Compound; Space group; Method; Result
CrSiF6; P-1; r2SCAN+U; "elastic constant (C45) 3.0 GPa; elastic constant (C46) 12.8 GPa; elastic constant (C56) 25.0 GPa"
ZrTa6C3S6; C2/m, monoclinic; r²SCAN; volume 16.0 Å³/atom
HfTaMoO6; P-31c, trigonal; r2SCAN+U; "shear modulus 95.8 GPa; Young's modulus 246 GPa; Poisson ratio 0.28; density 8.43 g/cm³; hydrostatic bulk modulus 175 GPa; universal anisotropy index 0.58"
C8H8OS2; P-1, triclinic; r2SCAN+rVV10; "field gradient Vzz (O) -10.9 ×10²¹ V/m²; field gradient's asymmetry (O) 0.40; quadrupole coupling size (O) 6.74 MHz; highest NQR line (O) 1.96 MHz"
MgRh4Sn3; I4/mmm, tetragonal; r²SCAN; "elastic constant (C11) 223 GPa; elastic constant (C12) 120 GPa; elastic constant (C13) 139 GPa; elastic constant (C33) 193 GPa; elastic constant (C44) 55.6 GPa; elastic constant (C66) 82.2 GPa"
TlGdSeS; R3m, rhombohedral; r2SCAN+rVV10; "electrons per atom (filled shells, Tl 6s) 1.9; band centre from the valence band top (filled shells, Tl 6s) -4.68 eV; electrons per atom (filled shells, Tl 6p) 0.9; electrons per atom (filled shells, Gd 5d) 1.8; electrons per atom (filled shells, Gd 4f) 7.1; band centre from the valence band top (filled shells, Gd 4f) -5.00 eV"
Zr3Co2Ga4; C2/m; r²SCAN; largest spin moment within a sphere 1.42 μB
Fe5Sn(PO4)6; R3; r2SCAN+U; net spin moment (with spin-orbit coupling) 4.00 μB per formula unit
WRh2Pt; Amm2, orthorhombic; r²SCAN; resistivity times mean free path along worst axis 24.8 ×10⁻¹⁶ Ω m²
NiPt2F11; Ibam; r2SCAN+U+rVV10; "resistivity times mean free path along worst axis 93.0 ×10⁻¹⁶ Ω m²; spin polarisation of current -99 %"
Ca3PbTi4O12; Pm; r²SCAN; calculated least direct gap with spin-orbit coupling 2.18 eV
Ce2RhSi3; P6/mmm, hexagonal; r²SCAN; "nearest neighbours (Si–Si) 2.37 Å; nearest neighbours (Rh–Si) 2.38 Å; nearest neighbours (Ce–Rh) 3.17 Å; nearest neighbours (Ce–Si) 3.17 Å"
Sc4Rh5Zn; P4/mmm, tetragonal; r²SCAN; "permittivity at 633 nm (ε1) -4.9; permittivity at 633 nm (ε2) 12"
CsBe2PuF8; C2; r2SCAN+U; formation energy -3.66 eV/atom
Mg4NiPt5; P4/mmm, tetragonal; r²SCAN; "nearest neighbours (Ni–Pt) 2.60 Å; nearest neighbours (Mg–Pt) 2.73 Å"
PbN2I2; C2/m, monoclinic; r2SCAN+rVV10; calculated least direct gap with spin-orbit coupling 2.29 eV